We ran HSE on the Mn2ZnGa(110) surface [Fm-3m] (4.1 Å thin film) (remark: doubtful) and found that its spin polarization around the Fermi energy is -30.63 %.